DFT results

DD-RSH-CAM run on wurtzite cadmium(II) sulfide, Ba_Cd center finished: d_min(Ba–S), q = +1 = 2.89 angstrom, Δr(Ba) from the lattice site, q = +1 = 0.63 angstrom, d_min(Ba–S), q = 0 = 2.90 angstrom, Δr(Ba) from the lattice site, q = 0 = 0.36 angstrom